Simulation summary

With r2SCAN+rVV10, we obtain for CsGdTe4 in #125 a mean net atomic charge of Cs from Bader analysis of 0.77 e, a mean net atomic charge of Gd from Bader analysis of 1.71 e and a mean net atomic charge of Te from Bader analysis of -0.62 e.
Calculations on VW3Cr2B4 in Amm2 with r²SCAN yield a mean net atomic charge of V from Bader analysis of 1.17 e, a mean net atomic charge of W from Bader analysis of 0.73 e, a mean net atomic charge of Cr from Bader analysis of 0.52 e and a mean net atomic charge of B from Bader analysis of -1.10 e.
With r²SCAN, we obtain for ScCo3B in Pm-3m a mean net atomic charge of Sc from Bader analysis of 1.59 e, a mean net atomic charge of Co from Bader analysis of -0.33 e and a mean net atomic charge of B from Bader analysis of -0.59 e.
Calculations on Pd25Ge9 in P-3 with r²SCAN yield a mean net atomic charge of Pd from Bader analysis of -0.18 e and a mean net atomic charge of Ge from Bader analysis of 0.50 e.